[PBE] Li2ZnOSe in P4/mmm, Mn substituting for Li, 1 in 16 (remark: doubtful: the moment doesn't fit the electron count, so bands are partly filled on this k-mesh): calculated energy separation between the highest filled and lowest empty states = 0.000 eV
[PBEsol] In5PAs4 in R3m (remark: without LO-TO splitting): highest optical phonon frequency at Γ = 308 cm-1